Calculations on AuSn2Bi in No. 160 with r2SCAN+rVV10 yield an optical reflectivity R at 450 nm of 72 %, an optical reflectivity R at 550 nm of 75 %, an optical reflectivity R at 633 nm of 78 % and an optical reflectivity R at 650 nm of 78 %.
Calculations on SrPt2ZnGa2 in P-3m1 with r²SCAN yield an optical reflectivity R at 450 nm of 40 %, an optical reflectivity R at 550 nm of 60 %, an optical reflectivity R at 633 nm of 68 % and an optical reflectivity R at 650 nm of 68 %.